First-principles data

r²SCAN+rVV10 gives a Mo atom (bonded to 2 O and 2 Cl, and to Cu of the surface) of intact adsorbed MoO2Cl2 on clean Cu(100) surface (coverage 0.99 per nm²) (remark: at best metastable, as a reacted form is lower) a shortest Mo–O bond of 1.73 Å, a largest bonded Mo–O distance of 1.78 Å, a shortest Mo–Cl bond of 2.27 Å, a largest bonded Mo–Cl distance of 2.64 Å, an interatomic distance of the Mo-Cu bond (adsorbate to substrate) of 2.55 Å and a height z (z = 0 at the top heavy atom of the adsorbate-free surface) of 2.2 Å.
r²SCAN+rVV10 predicts that a Mo atom (bonded to 2 O and 2 Cl, and to 2 O of the surface) of intact adsorbed MoO2Cl2 on pristine (010) facet of β-phase Ga2O3 (coverage 0.73 per nm²) (remark: the surface is metastable, as it has a lower form; at best metastable, as a reacted form is lower) has a shortest Mo–O bond of 1.67 Å, a largest bonded Mo–O distance of 1.76 Å, a shortest Mo–Cl bond of 2.56 Å, a largest bonded Mo–Cl distance of 2.61 Å, a shortest Mo–O bond length to the surface of 1.88 Å and a largest Mo(adsorbate)–O(surface) bond distance of 2.17 Å.